| Compound | Symmetry | Functional | Colour CIELAB (L*) | Colour CIELAB (a*) | Colour CIELAB (b*) | Colour CIELAB (C*) |
|---|---|---|---|---|---|---|
| Ti4TaCo5 | P4/mmm | r2SCAN | 75 | 1 | -4 | 4 |
| Sc2NbC2 | R-3m | r2SCAN | 71 | 1 | 11 | 11 |
| BaScPd2 | P4/mmm | r2SCAN | 77 | 1 | 10 | 10 |
| CaMg2Pd | Cmcm | r2SCAN | 88 | -1 | 13 | 13 |
| La2AuZn5 | Cmcm | r2SCAN | 82 | 1 | 2 | 2 |
| CaMgZn | P-62m | r2SCAN | 86 | -1 | -3 | 3 |
| AuSn2Se | R-3m | r2SCAN+rVV10 | 88 | -2 | 0.00 | 2 |
| Pt3Cu12Au | P4/mmm | r2SCAN | 84 | 1 | 5 | 5 |
| La4MgZn2Al | R-3m | r2SCAN | 83 | -5 | 4 | 6 |
| MgCu2P2 | P-3m1 | r2SCAN | 75 | -4 | 35 | 35 |
| HfTi3Sb2 | I4mm | r2SCAN | 74 | 1 | 7 | 7 |
| Sr2IrAuN | P4/mmm | r2SCAN | 77 | -3 | 7 | 7 |
| ErCuAl | P-62m | r2SCAN | 78 | 0.00 | 0.00 | 0.00 |
| MgPd2In | P4/mmm | r2SCAN | 79 | 12 | 19 | 23 |
| NaAu2Ga4 | Pnma | r2SCAN | 84 | 2 | 1 | 2 |
| Ta2Ru5SiB2 | P4/mbm | r2SCAN | 77 | 0.00 | 2 | 2 |
| HfPdCuAl | P-6m2 | r2SCAN | 73 | -1 | 2 | 2 |
| La3B2N4 | Immm | r2SCAN | 53 | -2 | -3 | 3 |
| Rh6ZnAl5 | Cmmm | r2SCAN | 75 | 1 | 0.00 | 1 |
| La5Bi4Sb | I4/m | r2SCAN+rVV10 | 68 | -1 | -1 | 1 |
| Re3N | P-6m2 | r2SCAN | 77 | -1 | 2 | 2 |
| BaIn6Sn2 | P4/mmm | r2SCAN | 90 | -1 | 2 | 2 |
| Ag5Ga7 | C2/m | r2SCAN | 90 | 1 | 0.00 | 1 |
| BaAg2In10 | Fmmm | r2SCAN | 91 | 0.00 | 0.00 | 1 |
| Ti3NbS8 | R-3m | r2SCAN+rVV10 | 69 | -2 | 24 | 24 |
| Sc3HfNi4 | I4/mmm | r2SCAN | 66 | -1 | -3 | 3 |
| MgIn3 | Pm-3m | r2SCAN | 96 | 0.00 | 0.00 | 0.00 |
| LaPd6Zn | P4/mmm | r2SCAN | 75 | 3 | -3 | 4 |
| Au2ZrSn | P4/mmm | r2SCAN | 77 | -2 | 4 | 5 |
| ScAg2Au8 | C2/m | r2SCAN | 83 | 3 | 9 | 10 |
| LaHfCuAs3 | P21/m | r2SCAN | 69 | 4 | 0.00 | 4 |
| Co3Ni4 | I4/mmm | r2SCAN | 84 | 1 | -2 | 2 |